DFT results

r2SCAN with spin–orbit coupling run on antiperovskite CSm3Tl, electron transport (remark: The undoped crystal's own electrons and holes change the coefficient by 10 μV/K or more up to 10²⁰ per cm³ at 300 K, up to 10²¹ at 600 K and up to 10²¹ at 900 K, and the second set's often at heavier doping and lower temperature too. Those values, of which some even have their sign reversed, hang on the overlap, and on giving electrons and holes the same relaxation time. r2SCAN can close a real gap. In the DFT code and without spin-orbit coupling, HSE06 gives these bands no gap) finished: Seebeck coefficient at 600 K and a carrier concentration of 1e+18 cm⁻³ = 14 uV/K, Seebeck coefficient at 600 K and a carrier concentration of 1e+19 cm⁻³ = 13 uV/K, Seebeck coefficient at 600 K and a carrier concentration of 1e+20 cm⁻³ = 3 uV/K, Seebeck coefficient at 600 K and a carrier concentration of 1e+21 cm⁻³ = -67 uV/K
r2SCAN with spin–orbit coupling run on hexagonal AlCa6N5 (P6_3/mcm, hexagonal) (remark: The undoped crystal's own electrons and holes change the coefficient by 10 μV/K or more up to 10¹⁹ per cm³ at 900 K, and the second set's often at heavier doping and lower temperature too. Those values, of which some even have their sign reversed, hang on the gap, and on giving electrons and holes the same relaxation time. r2SCAN usually makes a gap too narrow. HSE06 gives these bands a gap of 1.50 eV) finished: intrinsic σ/τ at 600 K = 0.0010 ×10¹⁸ per Ω m s, intrinsic σ/τ at 900 K = 0.040 ×10¹⁸ per Ω m s
HSE06 with spin–orbit coupling run on monoclinic Ag2BaSSiTe3 (Cm, monoclinic) finished: undoped electrical conductivity over relaxation time along the best-conducting direction at 600 K = 1.3e-05 ×10¹⁸ per Ω m s, undoped electrical conductivity over relaxation time along the best-conducting direction at 900 K = 0.0016 ×10¹⁸ per Ω m s, σ_2/τ (undoped, 600 K) = 1.2e-05 ×10¹⁸ per Ω m s, σ_2/τ (undoped, 900 K) = 0.0015 ×10¹⁸ per Ω m s, σ_3/τ (undoped, 600 K) = 9.2e-06 ×10¹⁸ per Ω m s, σ_3/τ (undoped, 900 K) = 0.0010 ×10¹⁸ per Ω m s
r2SCAN+rVV10 run on tetragonal HSbSr2 (P4/nmm, tetragonal) finished: specific heat c_v at 298 K = 0.270 kJ/(kg K)